{"formula": "reaction Ru(CH2CHCH2)2(cod)* → Ru(CH2CHCH2)(cod)* + CH2CHCH2* on Ru(0001)", "case": "cod: 1,5-cyclooctadiene", "xc": "harmonic transition-state theory on rev-vdW-DF2", "remark": "this method missed its lab check on barriers; it probably has a faster way to split; only an estimate, as no saddle converged", "200 °C forward rate constant, log10(k/s⁻¹)": 9.5, "300 °C forward rate constant, log10(k/s⁻¹)": 10.2, "400 °C forward rate constant, log10(k/s⁻¹)": 10.7, "lg(k_rev/s⁻¹) at 300 °C, site-normalised, unit coverages": -13.2, "log10 of the reaction probability per incident gas molecule at 300 °C": 0.0}
{"formula": "reaction Mo(CH2CHCH2)(Cp)* → Mo(CH2CHCH2)* + (Cp)* on Mo(111)", "xc": "harmonic transition-state theory on rev-vdW-DF2", "remark": "this method missed its lab check on barriers; DFT didn't follow the whole path", "200 °C forward rate constant, log10(k/s⁻¹)": 2.7, "300 °C forward rate constant, log10(k/s⁻¹)": 4.4, "400 °C forward rate constant, log10(k/s⁻¹)": 5.7, "lg(k_rev/s⁻¹) at 300 °C, site-normalised, unit coverages": 1.5}
{"formula": "*CHCCCH2CHCO → *CHCCCH2CHC + *O over Rh(211)", "xc": "harmonic transition-state theory on optB88-vdW//rev-vdW-DF2", "remark": "the same calculation in rev-vdW-DF2 missed its lab check on barriers", "200 °C forward rate constant, log10(k/s⁻¹)": 1.3, "300 °C forward rate constant, log10(k/s⁻¹)": 3.1, "400 °C forward rate constant, log10(k/s⁻¹)": 4.4, "lg(k_rev/s⁻¹) at 300 °C, site-normalised, unit coverages": 0.2}